First-principles data

Crystal & Space group & System & Method & Result \\
\hline
CaF2-type nickel disilicide & - & -2.25% uniaxial deformation along [001] & DFT-PBEsol & (ρλ)_ab 12.62 10⁻¹⁶ Ω m²; bulk resistivity × MFP, c direction 14.33 10⁻¹⁶ Ω m²; elastic strain energy 1.546 meV atom⁻¹; σ (uniaxial, tension positive) -1.643 GPa \\
tetragonal Ti$_{2}$Cd & I4/mmm, tetragonal & - & DFT-PBEsol & (ρλ)_ab 13.85 10⁻¹⁶ Ω m²; bulk resistivity × MFP, c direction 24.83 10⁻¹⁶ Ω m² \\
fluorite-type lanthanum dihydride & - & (001) biaxial strain, ε = +1% & DFT (r2SCAN) & (ρλ)_ab 17.72 10⁻¹⁶ Ω m²; bulk resistivity × MFP, c direction 16.97 10⁻¹⁶ Ω m²; elastic strain energy 0.904 meV atom⁻¹; average in-plane stress (tensile positive) 0.932 GPa \\
cubic Al (aluminum) & Fm$\bar{3}$m, cubic & -1% uniaxial deformation along [001] & DFT-PBE & (ρλ)_ab 5.047 10⁻¹⁶ Ω m²; bulk resistivity × MFP, c direction 5.145 10⁻¹⁶ Ω m²; elastic strain energy 0.715 meV atom⁻¹; σ (uniaxial, tension positive) -1.277 GPa \\
Os & P63/mmc & at 4.5 GPa & DFT (r2SCAN) & (ρλ)_ab 6.459 10⁻¹⁶ Ω m²; bulk resistivity × MFP, c direction 4.312 10⁻¹⁶ Ω m² \\
Y2C & R-3m & +3% uniaxial strain along [0001], other dimensions held & DFT (r2SCAN) & (ρλ)_ab 15.45 10⁻¹⁶ Ω m²; bulk resistivity × MFP, c direction 56.38 10⁻¹⁶ Ω m²; elastic strain energy 7.116 meV atom⁻¹; σ (uniaxial, tension positive) 3.057 GPa \\
delta′-niobium nitride & - & (0001) biaxial strain, ε = +1% & DFT-PBEsol & (ρλ)_ab 23.01 10⁻¹⁶ Ω m²; bulk resistivity × MFP, c direction 15.33 10⁻¹⁶ Ω m²; elastic strain energy 4.890 meV atom⁻¹; average in-plane stress (tensile positive) 7.208 GPa \\
face-centered cubic titanium & - & +1.6% biaxial strain parallel to (111), zero out-of-plane strain & DFT-PBEsol & (ρλ)_ab 5.355 10⁻¹⁶ Ω m²; bulk resistivity × MFP, c direction 5.675 10⁻¹⁶ Ω m²; elastic strain energy 6.901 meV atom⁻¹; average in-plane stress (tensile positive) 4.061 GPa \\